Computed values

compound & space group & system & functional & result \\
\hline
Pd$_2$P & Fm$\bar{3}$m, cubic & - & BEEF-vdW & density of states N(E) averaged over approximately E$_F$ ± 0.2 eV 0.680 states/eV per atom; average Fermi velocity 5.733 10⁵ m/s \\
Pd$_2$Ni$_3$GeSi$_3$ & Amm2, orthorhombic & (010) slab, film 16.1 angstroms in thickness & HSEsol & density of states N(E) averaged over approximately E$_F$ ± 0.2 eV 0.356 states/eV per atom \\
BaSrAl$_2$ & Cmcm, orthorhombic & - & hybrid DFT (HSE06) & density of states N(E) averaged over approximately E$_F$ ± 0.2 eV 0.346 states/eV per atom \\
Pd4NiAl5 & P4/mmm & (110) surface, 8.5 Å film & DFT (PBEsol) & density of states N(E) averaged over approximately E$_F$ ± 0.2 eV 0.427 states/eV per atom \\